Simulation summary

According to r²SCAN, an O atom (neighbours Ga at 1.91 Å (which has 5 O), In at 2.06 Å (5 O), In at 2.12 Å (3 O); 3.34 Å from the defect) at an O vacancy holding one H (charge 0; as H on metal; the missing O was bonded to 2 In and 1 Zn; nearest metals In at 1.9 Å, In at 2.2 Å, Zn at 2.4 Å, Ga at 3.4 Å and Ga at 3.6 Å) in amorphous InGaZnO4 (remark: a learned potential made the glass; it may ionize in a larger cell; this form is never the stable one in HSE06) has a s-channel spin population in the atom's projector augmented-wave sphere of 0.009 electrons and a p-electron spin moment of the atom within its PAW sphere of 0.039 electrons.